According to OFR2, orthorhombic Au2CoMn2NNi3 [Fmm2] (remark: doubtful: it includes the strain energy of another functional's geometry) has an energy of mixing from Mn2Ni4Au2N and Mn2Co4Au2N in the I4/mmm structure of 10.05 meV/atom.